1. L10 TiGa (space group P4/mmm): PBEsol (remark: without LO-TO splitting) top zone-centre optical mode 272 cm^-1
2. NaSbTe2 (space group R-3m): PET-OMAD-S (machine-learned potential) elastic stiffness c44 18.55 GPa, ν_VRH 0.273, aggregate compressional wave velocity V_P 3.123 km s⁻¹, isotropic aggregate V_S 1.744 km s⁻¹, Debye temperature from elastic constants 183.8 K
3. rock-salt barium sulphide (space group Fm-3m): PBEsol G_VRH 26.08 GPa, Hill Young's modulus E_H 65.95 GPa, elastic stiffness c11 104.8 GPa, elastic stiffness c12 17.59 GPa, elastic stiffness c44 18.24 GPa, ν_VRH 0.264
4. intermetallic LiPt (space group P-6m2): PBE (remark: doubtful) average DOS within approximately ±0.2 eV of the Fermi level 0.298 states/eV per atom